1. amorphous HfO2 with 6.7 F per nm², surface Hf atom (bonded to 5 O and F, and to F of the adsorbate; 3.2 Å below the adsorbate-free surface's top heavy atom; one of 2 alike) beside reacted XeF2 (split into Xe (with no bond to the surface) and 2 × F (on Hf)), coverage 0.84 per nm²: r2SCAN ΔSCF on r2SCAN+rVV10 geometries (remark: its lab check passed, but had no case like this; one small patch, and a learned potential made the glass; the surface is metastable, as it has a lower form; its calibration, in a metal, may not carry over; other products may be lower; less sure for a transition metal in a compound) Hf 4f7/2 core ionization energy (relative to the vacuum level of the surface with no adsorbate, calibrated using one experimental peak) 22.31 eV